First-principles data

aqueous species VO2(C4H6O6)(H2O)3⁺, distorted octahedral, singlet, ligand bound by 1 carboxyl O, protonated at alcohol O ×2 and carboxyl O ×2; ligand, in any protonation state: L-tartrate
functional: ωB97M-V/SMD//B3LYP-D4 with no outer waters
HOMO eigenvalue: -10.786 eV
LUMO energy level (E_LUMO, potentially a diffuse state): -0.320 eV
ΔG_solv (implicit solvent): -405.8 kJ mol⁻¹
electric dipole moment with respect to the center of mass: 16.64 D

aqueous [VO4]³⁻, tetrahedral, singlet
functional: ωB97M-V/SMD//B3LYP-D4 with no outer waters
HOMO eigenvalue: -8.470 eV
LUMO energy level (E_LUMO, potentially a diffuse state): 1.211 eV
ΔG_solv (implicit solvent): -2110.1 kJ mol⁻¹
electric dipole moment with respect to the center of mass: 0.01 D

aqueous [Co(OH)3(H2O)]⁻, distorted tetrahedral, quartet
functional: ωB97M-V/SMD//B3LYP-D4 with no outer waters
HOMO eigenvalue: -8.802 eV
LUMO energy level (E_LUMO, potentially a diffuse state): 0.734 eV
ΔG_solv (implicit solvent): -360.3 kJ mol⁻¹
electric dipole moment with respect to the center of mass: 5.03 D

aqueous species Pd(OH)(H2O)3⁺, square planar, singlet
functional: ωB97M-V/SMD//B3LYP-D4 with no outer waters
HOMO eigenvalue: -9.910 eV
LUMO energy level (E_LUMO, potentially a diffuse state): -0.256 eV
ΔG_solv (implicit solvent): -346.9 kJ mol⁻¹
electric dipole moment with respect to the center of mass: 6.97 D

neutral complex [Ge(OH)4] in water, tetrahedral, singlet
functional: ωB97M-V/SMD//B3LYP-D4 with no outer waters
HOMO eigenvalue: -11.522 eV
LUMO energy level (E_LUMO, potentially a diffuse state): 0.445 eV
ΔG_solv (implicit solvent): -80.2 kJ mol⁻¹
total dipole μ_tot: 0.01 D

aqueous species Fe(S2O3)(H2O)5⁺, octahedral, sextet, ligand bound by 1 S; ligand, in any protonation state: thiosulfate
functional: ωB97M-V/SMD//B3LYP-D4 with no outer waters
HOMO eigenvalue: -9.613 eV
LUMO energy level (E_LUMO, potentially a diffuse state): -2.274 eV
ΔG_solv (implicit solvent): -489.4 kJ mol⁻¹
electric dipole moment with respect to the center of mass: 32.10 D

Al(CH4N2O)(H2O)5³⁺ (aq), octahedral, singlet, ligand bound by 1 carbonyl O; ligand, in any protonation state: urea
functional: ωB97M-V/SMD//B3LYP-D4 with no outer waters
HOMO eigenvalue: -10.696 eV
LUMO energy level (E_LUMO, potentially a diffuse state): 0.225 eV
ΔG_solv (implicit solvent): -1811.5 kJ mol⁻¹
electric dipole moment with respect to the center of mass: 6.87 D

aqueous [Cu(CO3)(H2O)4], distorted octahedral, doublet, ligand bound by 2 O; ligand, in any protonation state: carbonate
functional: ωB97M-V/SMD//B3LYP-D4 with no outer waters
HOMO eigenvalue: -9.392 eV
LUMO energy level (E_LUMO, potentially a diffuse state): -0.324 eV
ΔG_solv (implicit solvent): -244.2 kJ mol⁻¹
total dipole μ_tot: 18.10 D

dication [Co(C2H7NO)(H2O)4]²⁺ in water, octahedral, quartet, ligand bound by 1 alcohol OH and 1 amine N, protonated at coordinated alcohol O; ligand, in any protonation state: ethanolamine
functional: ωB97M-V/SMD//B3LYP-D4 with no outer waters
HOMO eigenvalue: -10.034 eV
LUMO energy level (E_LUMO, potentially a diffuse state): 0.455 eV
ΔG_solv (implicit solvent): -864.1 kJ mol⁻¹
electric dipole moment with respect to the center of mass: 1.83 D

aqueous [Zr(C4H3O6)(OH)(H2O)3], pentagonal bipyramidal, singlet, ligand bound by 1 alcohol O and 2 carboxyl O, protonated at alcohol O; ligand, in any protonation state: L-tartrate
functional: ωB97M-V/SMD//B3LYP-D4 with no outer waters
HOMO eigenvalue: -9.599 eV
LUMO energy level (E_LUMO, potentially a diffuse state): 0.563 eV
ΔG_solv (implicit solvent): -274.3 kJ mol⁻¹
total dipole μ_tot: 24.17 D

aqueous [La(NH3)(H2O)7]³⁺, square antiprismatic, singlet
functional: ωB97M-V/SMD//B3LYP-D4 with no outer waters
HOMO eigenvalue: -11.494 eV
LUMO energy level (E_LUMO, potentially a diffuse state): 0.189 eV
ΔG_solv (implicit solvent): -1807.5 kJ mol⁻¹
electric dipole moment with respect to the center of mass: 6.70 D

aqueous species Zn(C3H5O3)(H2O)5⁺, octahedral, singlet, ligand bound by 1 carboxyl O, protonated at alcohol O; ligand, in any protonation state: L-lactate
functional: ωB97M-V/SMD//B3LYP-D4 with no outer waters
HOMO eigenvalue: -10.265 eV
LUMO energy level (E_LUMO, potentially a diffuse state): 0.370 eV
ΔG_solv (implicit solvent): -385.5 kJ mol⁻¹
electric dipole moment with respect to the center of mass: 17.76 D

neutral complex [TaO(NH3)(OH)3(H2O)] in water, distorted octahedral, singlet
functional: ωB97M-V/SMD//B3LYP-D4 with no outer waters
HOMO eigenvalue: -10.621 eV
LUMO energy level (E_LUMO, potentially a diffuse state): 0.695 eV
ΔG_solv (implicit solvent): -191.9 kJ mol⁻¹
total dipole μ_tot: 15.02 D

[Fe(C2O4)2(H2O)2]⁻(aq), octahedral, sextet, ligand bound by 4 carboxyl O; ligand, in any protonation state: oxalate
functional: ωB97M-V/SMD//B3LYP-D4 with no outer waters
HOMO eigenvalue: -10.034 eV
LUMO energy level (E_LUMO, potentially a diffuse state): -1.219 eV
ΔG_solv (implicit solvent): -384.9 kJ mol⁻¹
electric dipole moment with respect to the center of mass: 19.60 D

aqueous species Ru(C8H5O4)(OH)(H2O)4⁺, octahedral, doublet, ligand bound by 1 carboxyl O, protonated at carboxyl O; ligand, in any protonation state: phthalate
functional: ωB97M-V/SMD//B3LYP-D4 with no outer waters
HOMO eigenvalue: -9.217 eV
LUMO energy level (E_LUMO, potentially a diffuse state): -0.589 eV
ΔG_solv (implicit solvent): -359.5 kJ mol⁻¹
electric dipole moment with respect to the center of mass: 14.85 D

hydrated C3H8NO2⁺ ion in solution, singlet, protonated at amine N and carboxyl O; ligand, in any protonation state: β-alaninate
functional: ωB97M-V/SMD//B3LYP-D4 with no outer waters
HOMO eigenvalue: -11.017 eV
LUMO energy level (E_LUMO, potentially a diffuse state): 0.898 eV
ΔG_solv (implicit solvent): -309.4 kJ mol⁻¹
electric dipole moment with respect to the center of mass: 8.75 D

neutral complex [Au(C6H4N3)(H2O)] in water, linear, singlet, ligand bound by 1 ring N; ligand, in any protonation state: benzotriazole
functional: ωB97M-V/SMD//B3LYP-D4 with no outer waters
HOMO eigenvalue: -8.515 eV
LUMO energy level (E_LUMO, potentially a diffuse state): 0.772 eV
ΔG_solv (implicit solvent): -110.2 kJ mol⁻¹
total dipole μ_tot: 14.22 D

aqueous species NiI(H2O)5⁺, octahedral, triplet
functional: ωB97M-V/SMD//B3LYP-D4 with no outer waters
HOMO eigenvalue: -8.747 eV
LUMO energy level (E_LUMO, potentially a diffuse state): 0.424 eV
ΔG_solv (implicit solvent): -361.4 kJ mol⁻¹
electric dipole moment with respect to the center of mass: 15.97 D

aqueous [Mn(CH2N5)(H2O)5]⁺, octahedral, sextet, ligand bound by 1 ring N; ligand, in any protonation state: 5-aminotetrazolate
functional: ωB97M-V/SMD//B3LYP-D4 with no outer waters
HOMO eigenvalue: -8.716 eV
LUMO energy level (E_LUMO, potentially a diffuse state): 0.470 eV
ΔG_solv (implicit solvent): -360.8 kJ mol⁻¹
electric dipole moment with respect to the center of mass: 14.75 D

[Ce(C10H12N2O8)(H2O)2]⁻(aq), distorted dodecahedral, doublet, ligand bound by 2 amine N and 4 carboxyl O; ligand, in any protonation state: ethylenediaminetetraacetate
functional: ωB97M-V/SMD//B3LYP-D4 with no outer waters
HOMO eigenvalue: -8.204 eV
LUMO energy level (E_LUMO, potentially a diffuse state): 0.542 eV
ΔG_solv (implicit solvent): -420.0 kJ mol⁻¹
electric dipole moment with respect to the center of mass: 5.95 D

neutral complex [BiF2(OH)(H2O)2] in water, distorted square pyramidal, singlet
functional: ωB97M-V/SMD//B3LYP-D4 with no outer waters
HOMO eigenvalue: -10.552 eV
LUMO energy level (E_LUMO, potentially a diffuse state): 0.797 eV
ΔG_solv (implicit solvent): -190.2 kJ mol⁻¹
total dipole μ_tot: 14.67 D

neutral complex [Co(H3SiO4)2(H2O)4] in water, octahedral, quartet, ligand bound by 2 O, protonated at O ×6; ligand, in any protonation state: silicate
functional: ωB97M-V/SMD//B3LYP-D4 with no outer waters
HOMO eigenvalue: -9.441 eV
LUMO energy level (E_LUMO, potentially a diffuse state): 0.449 eV
ΔG_solv (implicit solvent): -226.1 kJ mol⁻¹
total dipole μ_tot: 14.62 D

[Au(C2O4)(H2O)]⁻(aq), linear, singlet, ligand bound by 1 carboxyl O; ligand, in any protonation state: oxalate
functional: ωB97M-V/SMD//B3LYP-D4 with no outer waters
HOMO eigenvalue: -9.276 eV
LUMO energy level (E_LUMO, potentially a diffuse state): 0.653 eV
ΔG_solv (implicit solvent): -420.0 kJ mol⁻¹
electric dipole moment with respect to the center of mass: 30.15 D

aqueous species MgF(H2O)5⁺, octahedral, singlet
functional: ωB97M-V/SMD//B3LYP-D4 with no outer waters
HOMO eigenvalue: -11.488 eV
LUMO energy level (E_LUMO, potentially a diffuse state): 0.444 eV
ΔG_solv (implicit solvent): -355.4 kJ mol⁻¹
electric dipole moment with respect to the center of mass: 8.93 D

aqueous [Ce(C2H4O2)(OH)(H2O)7]³⁺, capped square antiprismatic, singlet, ligand bound by 1 carboxyl O, protonated at carboxyl O; ligand, in any protonation state: acetate
functional: ωB97M-V/SMD//B3LYP-D4 with no outer waters
HOMO eigenvalue: -11.613 eV
LUMO energy level (E_LUMO, potentially a diffuse state): -2.438 eV
ΔG_solv (implicit solvent): -1759.5 kJ mol⁻¹
electric dipole moment with respect to the center of mass: 10.84 D

aqueous [Cu(C2H3O2)2]⁻, linear, singlet, ligand bound by 2 carboxyl O; ligand, in any protonation state: acetate
functional: ωB97M-V/SMD//B3LYP-D4 with no outer waters
HOMO eigenvalue: -8.734 eV
LUMO energy level (E_LUMO, potentially a diffuse state): 0.915 eV
ΔG_solv (implicit solvent): -236.5 kJ mol⁻¹
electric dipole moment with respect to the center of mass: 3.12 D

neutral complex [WO(C2O4)(OH)2(H2O)] in water, distorted octahedral, singlet, ligand bound by 2 carboxyl O; ligand, in any protonation state: oxalate
functional: ωB97M-V/SMD//B3LYP-D4 with no outer waters
HOMO eigenvalue: -10.588 eV
LUMO energy level (E_LUMO, potentially a diffuse state): -0.440 eV
ΔG_solv (implicit solvent): -177.1 kJ mol⁻¹
total dipole μ_tot: 15.43 D

aqueous [In(NCS)(H2O)5]²⁺, octahedral, singlet, ligand bound by 1 N; ligand, in any protonation state: thiocyanate
functional: ωB97M-V/SMD//B3LYP-D4 with no outer waters
HOMO eigenvalue: -9.155 eV
LUMO energy level (E_LUMO, potentially a diffuse state): -0.059 eV
ΔG_solv (implicit solvent): -1052.6 kJ mol⁻¹
electric dipole moment with respect to the center of mass: 23.83 D

dication [MoO(OH)(H2O)4]²⁺ in water, distorted octahedral, doublet
functional: ωB97M-V/SMD//B3LYP-D4 with no outer waters
HOMO eigenvalue: -10.350 eV
LUMO energy level (E_LUMO, potentially a diffuse state): -1.220 eV
ΔG_solv (implicit solvent): -1037.6 kJ mol⁻¹
electric dipole moment with respect to the center of mass: 12.76 D

Sc(NH2OH)(H2O)6³⁺ (aq), capped octahedral, singlet, ligand bound by 1 O on N, protonated at amine N; ligand, in any protonation state: hydroxylamine
functional: ωB97M-V/SMD//B3LYP-D4 with no outer waters
HOMO eigenvalue: -11.370 eV
LUMO energy level (E_LUMO, potentially a diffuse state): 0.266 eV
ΔG_solv (implicit solvent): -1812.6 kJ mol⁻¹
electric dipole moment with respect to the center of mass: 4.96 D

aqueous species BiF(OH)(H2O)3⁺, distorted square pyramidal, singlet
functional: ωB97M-V/SMD//B3LYP-D4 with no outer waters
HOMO eigenvalue: -10.994 eV
LUMO energy level (E_LUMO, potentially a diffuse state): 0.615 eV
ΔG_solv (implicit solvent): -381.8 kJ mol⁻¹
electric dipole moment with respect to the center of mass: 10.26 D

aqueous species ZrCl(OH)2(H2O)3⁺, distorted octahedral, singlet
functional: ωB97M-V/SMD//B3LYP-D4 with no outer waters
HOMO eigenvalue: -10.741 eV
LUMO energy level (E_LUMO, potentially a diffuse state): 0.392 eV
ΔG_solv (implicit solvent): -426.3 kJ mol⁻¹
electric dipole moment with respect to the center of mass: 18.37 D